{"compound": "BiCaO₃", "space_group": "R3", "method": "r2SCAN with spin–orbit coupling", "r2SCAN gap with SOC [eV]": 2.22}
{"compound": "Ga₂ScY₂", "space_group": "P4/mbm", "method": "DFT (r2SCAN)", "total magnetic moment per atom [Bohr magnetons per atom]": 0.00}